DFT results

1. triclinic EuMo6S8, (1 -1 0) face, outermost layer half a plane of S, subsurface S: r²SCAN tensile surface stress averaged over directions 0.7 N/m